Calculations on a (001) film of TiCoGa2 (about 9 Å thick (on the ordered crystal's own axes), with Al for the outermost Ga) with DFT-PBEsol yield a work function of 4.0 eV.
Calculations on a SnCa₃(101̄1) slab [P6₃/mmc] (film thickness 8.2 Å) with DFT-PBEsol yield a work function of 3.2 eV.
Calculations on a CoNb(001) slab [Pnma] (film thickness 7.5 Å) with DFT-HSE06 yield a work function of 4.1 eV.
With TASK, we obtain for an AlFeMnNb(110) slab [F4̄3m] (film thickness 4.2 Å) a work function of 4.1 eV.
Calculations on a PdSr₂(001) slab [Pnma] (film thickness 19.3 Å) with r2SCAN+SOC yield a work function of 2.5 eV.
Calculations on a SnWV(101) slab [I4/mmm] (film thickness 6.2 Å) with HISS yield a work function of 3.8 eV.
Calculations on a Ni₃Ge₂(0001) slab [R3̄m] (film thickness 18.3 Å) with TASK yield a work function of 4.5 eV.
Calculations on the (10-11) surface of Ni2H [P-3m1] (9.6 Å film) with HSE12s (remark: doubtful) yield a work function of 4.0 eV.
With HSE12s, we obtain for an InAu₂(101) slab [I4/mcm] (film thickness 11.4 Å) a work function of 4.6 eV.
Calculations on a slab cut parallel to the (100) plane of NiIr₃ (thickness t ≈ 8 Å) with DFT (LDA) yield a work function of 5.2 eV.
With DFT-HSE06, we obtain for a TaCr₂MnO₈(010) slab [Cmmm] (film thickness 9.6 Å) (remark: not the ground state) a work function of 7.1 eV.
With DFT-HSE06, we obtain for a PtRh₂Ru(100) slab [I4/mmm] (film thickness 3.8 Å) a work function of 5.3 eV.
With r2SCAN+SOC, we obtain for a Heusler AlPd₂Sc(110) slab (film thickness 4.5 Å) a work function of 3.7 eV.
Calculations on a slab cut parallel to the (110) plane of BiSnInMg (with a thickness of about 7 Å, orientation given in the ordered crystal's own axes) with DFT-PBEsol yield a work function of 4.1 eV.
With DFT-HSE06, we obtain for the (11-20) surface of Mg4IrRhGe2 [P-6m2] (10.7 Å film) a work function of 4.3 eV.
Calculations on the (001) surface of Cr2ZrS4 [C2/m] (16.2 Å film) with DFT-PBEsol yield a work function of 4.5 eV.
With rev-vdW-DF2, we obtain for a ZnHfMg(100) slab [P4/nmm] (film thickness 9.6 Å) a work function of 3.7 eV.
Calculations on a Ni₃Pd(110) slab [P4/mmm] (film thickness 3.6 Å) with DFT-PBEsol yield a work function of 5.2 eV.
Calculations on a Cu₂Au₃Pd₃(100) slab [Immm] (film thickness 9.8 Å) with r2SCAN+SOC yield a work function of 5.1 eV.
With DFT-PBEsol, we obtain for a SnPd₈Sb₂(100) slab [C2/m] (film thickness 13.8 Å) a work function of 4.7 eV.
With r2SCAN-L, we obtain for a Co₅Se₈(001) slab [F4̄3m] (film thickness 4.8 Å) a work function of 5.0 eV.
Calculations on an Y₂PTe(112̄0) slab [P6₃/mmc] (film thickness 6.1 Å) with r2SCAN+SOC yield a work function of 3.3 eV.
Calculations on a Cu₇Pd₂(112̄0) slab [P3̄1m] (film thickness 6.8 Å) with DFT-PBEsol yield a work function of 4.8 eV.
Calculations on the (101) surface of CaCu4Zn2 [I4/mmm] (11.7 Å film) with SOGGA yield a work function of 4.4 eV.